## Ge4MnNi3Sc2 (P-4m2, no. 115)
PBEsol+DMFT results
theoretical VBM–CBM gap: 0.00 eV

## Nb2O6Pb (C2/c, no. 15)
PBEsol results
theoretical VBM–CBM gap: 2.79 eV